DFT results

Task: estimate the DFT (LDA) result for the (100) surface of D022 TaPd3 (space group I4/mmm, No. 139) (t_film = 7.9 Å) (remark: doubtful: it includes the strain energy of another functional's geometry).
Answer: surface energy 2.64 J/m2

Task: estimate the PET-OMAD-S (machine-learned potential) result for the (001) surface of rock-salt strontium sulfide (space group Fm-3m, No. 225) (t_film = 12.1 Å).
Answer: surface energy 0.42 J/m2

Task: estimate the PET-OMat-S (machine-learned potential) result for the (10-10) surface of MgCo2 (space group P63/mmc) (8.2 Å film).
Answer: surface energy 1.57 J/m2

Task: estimate the optB86b-vdW result for the (10-11) surface of rhombohedral antimony (space group R-3m, No. 166) (t_film = 3.6 Å) (remark: doubtful: it includes the strain energy of another functional's geometry).
Answer: surface energy 0.40 J/m2

Q: What does DFT-PBEsol give for the (110) surface of niobium tetratelluride (NbTe4) (space group P4/mcc, No. 124) (t_film = 13.8 Å)?
A: The surface energy is 0.29 J/m2.

Q: What does DFT (LDA) give for the (010) surface of Zn4S3Se (space group Cm, No. 8) (t_film = 5.9 Å) (remark: doubtful: it includes the strain energy of another functional's geometry)?
A: The surface energy is 0.70 J/m2.

Q: What does BLYP give for the (11-20) surface of GeSiCSn (space group R3m) (5.6 Å film) (remark: doubtful: it includes the strain energy of another functional's geometry)?
A: The surface energy is 0.89 J/m2.

Task: estimate the DFT-PBE result for the (11-20) surface of trigonal dititanium carbide (space group R-3m, No. 166) (t_film = 4.6 Å).
Answer: surface energy 2.87 J/m2